First-principles data

With HSE06 ΔSCF on r²SCAN+rVV10 geometries, we obtain for a surface As atom (bonded to 2 Ga, and to O of the adsorbate; 1.2 Å above the adsorbate-free surface's top heavy atom) beside intact adsorbed O2 on bare GaAs(110) (coverage 0.74 per nm²) (remark: its lab check passed, but had no case like this; a bond of the surface opens) a ΔEB(As 3d5/2) relative to the substrate line of 0.79 eV.
Calculations on a surface As atom (bonded to H and 3 In; 0.3 Å below the adsorbate-free surface's top heavy atom) beside the adsorbed product of the step N2H4 → NHNH2* + H* (N2H4 dissociates at a bond to H) on bare InAs(110) (coverage 0.64 per nm²) with r²SCAN ΔSCF on r²SCAN+rVV10 geometries (remark: its lab check passed, but had no case like this; the product may have lower forms) yield a ΔEB(As 3d5/2) relative to the substrate line of 0.66 eV, an As 3d5/2 initial-state shift vs. the substrate line of 0.33 eV and a final-state contribution to the As 3d5/2 core-level shift relative to the substrate peak of 0.33 eV.